We ran PET-OMAD-S (machine-learned potential) on a P-for-Sb substitution (P_Sb) (site 3 of 4) in GaAl4AsSb4 (R3m) (1 in 28) and found that its substitutional energy is -0.72 eV.
We ran PBEsol on Hg substituting for Zn (site 2 of 2) in BaPdZn2 (R3m) (1 in 16) and found that its substitutional energy is -0.13 eV.
We ran r2SCAN on a Si-for-As substitution (Si_As) (site 2 of 5) in Ga2Al4As5Sb (Cm) (1 in 15) and found that its substitutional energy is 1.98 eV.
We ran vdW-DF-cx on In substituting for Co in Co3Si (P63/mmc) (1 in 18) (remark: doubtful: it includes the strain energy of another functional's geometry) and found that its substitutional energy is 2.42 eV.
When a B-for-Si substitution (B_Si) (site 2 of 2) in SnSiGe2 (P-4m2) (1 in 6) is calculated with LDA, the substitutional energy is 1.10 eV.
We ran PBEsol on a Te-for-Sb substitution (Te_Sb) in Sc2AsSb (R-3m) (1 in 7) and found that its substitutional energy is -0.86 eV.
We ran BEEF-vdW on a Cd-for-Zn substitution (Cd_Zn) in Zn3N2 (Ia-3) (1 in 24) (remark: doubtful: it includes the strain energy of another functional's geometry) and found that its substitutional energy is 1.01 eV.
When a Sb-for-Si substitution (Sb_Si) in Sc5Si2Bi (Fmmm) (1 in 8) is calculated with r2SCAN, the substitutional energy is -0.13 eV.
We ran MS1 on Ge substituting for C (next to 6 Ti) in HfTiGaC (P-3m1) (1 in 8) (remark: doubtful: it includes the strain energy of another functional's geometry) and found that its substitutional energy is 2.80 eV.
We ran PBEsol on a Si-for-Ge substitution (Si_Ge) in Ni2In-type MnCoGe (1 in 12) and found that its substitutional energy is -0.70 eV.
We ran optB88-vdW on a Zn-for-Al substitution (Zn_Al) in ZrRuAl (P31m) (1 in 9) (remark: doubtful: it includes the strain energy of another functional's geometry) and found that its substitutional energy is 0.74 eV.
We ran PBEsol on a Se-for-Sn substitution (Se_Sn) in stannite Cu2HgSnS4 (1 in 5) and found that its substitutional energy is 2.30 eV.